Simulation summary

NaSr2Zr5Zn14 (R3m) (temperature: 450, phases: crystal) was studied in r²SCAN+rVV10, where its volume of the crystal at 450 K from ab initio molecular dynamics equals 20.63 Å3/atom.